Calculated properties

According to DFT-r2SCAN, Chevrel-phase MnMo6Se8 (space group R-3) has a computed electronic band gap of 0.00 eV.
At the DFT-r2SCAN level, Cr5W (space group Cmmm) shows a resistivity–mean free path product along the worst axis of 37.5 ×10⁻¹⁶ Ω m² and a spin polarization of the current of 12 %.
At the DFT-HSE06 level, Li3TeO4H (space group P2_1/m) shows a computed minimum direct energy gap of 5.19 eV, a computed band gap with SOC of 5.00 eV and a computed smallest same-k valence-to-conduction gap with SOC of 5.17 eV.
According to r2SCAN shifted to the HSE06 gap+SOC, Tl2ThCl6 (space group P21/c) has a photon energy at which the direct absorption coefficient reaches 1 μm⁻¹ of 5.11 eV, a computed optical absorption onset relative to Eg of 0.10 eV, a photon energy at which the direct absorption coefficient reaches 10 μm⁻¹ of 5.23 eV, a direct contribution to the absorption coefficient at 589 nm of 0.00 per μm and a maximum theoretical PV efficiency for a 0.5-micrometer-thick absorber (direct absorption only) of 0.0 %.
According to DFT-r2SCAN, FeW3 (space group Cmmm) has an interband ε2 at 0.5 eV of 85, an interband ε2 at 0.75 eV of 66, an interband ε2 at 1 eV of 39, an interband ε2 at 1.25 eV of 32, an interband ε2 at 1.5 eV of 29 and an interband ε2 at 2 eV of 27.
According to DFT-r2SCAN, In3Ag8 (space group C2/m) has an Ag–In nearest-neighbor distance of 2.93 Å and a nearest-neighbour Ag–Ag distance of 2.94 Å.
At the DFT-r2SCAN level, Ga2RuSc5 (space group Pbam) shows an absolute value of the nuclear quadrupole coupling constant of gallium of 33.5 MHz and a position of the highest-frequency peak in the gallium NQR spectrum of 16.7 MHz.
At the DFT-r2SCAN level, Zn5Pt6Si (space group Immm) shows a volume-normalised absorption cross-section of a small spherical particle in water over 400–700 nm of 19 μm²/μm³ and a volume-normalised absorption cross-section of a small spherical particle in water over 700–1350 nm of 5.4 μm²/μm³.
At the DFT-r2SCAN level, sodium gadolinium tetrafluoride (space group I4_1/amd) shows an electron density-of-states effective mass of 36 m_e, an electron effective density of states (Nc) at 300 K of 5.4e+21 cm^-3, an energy separation to the next conduction band of the same spin of 0.00 eV, an E_CBM(opposite spin) − E_CBM of 1.17 eV, a mh* of 3.9 m_e and a valence band DOS mass of 2.2 m_e.
At the DFT-r2SCAN level, ErLiSe2 (space group R-3m) shows a number of 5d electrons per erbium atom in filled states of 1.8, a number of 4p electrons per selenium atom in filled states of 4.9 and a centre of gravity of the occupied Se 4p states with respect to the top of the valence band of -1.93 eV.
According to DFT-r2SCAN, Pd2RuNb (space group P4/mmm) has a volume-normalised absorption cross-section of a small spherical particle in water over 400–700 nm of 8.1 μm²/μm³ and a volume-normalised absorption cross-section of a small spherical particle in water over 700–1350 nm of 2.4 μm²/μm³.
At the DFT-r2SCAN level, GaNi15Mn4 (space group P4/mmm) shows a net spin moment of 1.15 μB/atom.